Simulation summary

With B3LYP-D4/C-PCM, we obtain for the first transition state in the aqueous cleavage of the Si-O bond of Si(OSiH3)2F-OSiH3 (a cluster model of SiO2) by F⁻ with NH4⁺ (3 further explicit waters, etchant at 1 mol/L, its parts already together, associative path; at this point: Si-F forms) a Si–O distance to the leaving group of 1.624 Å, a modulus of the imaginary frequency ωi of 110 cm-1, a length of the forming Si–F bond of 2.335 Å and an angle θ between the incipient bond and the bond to the leaving group (LG) of 81 deg.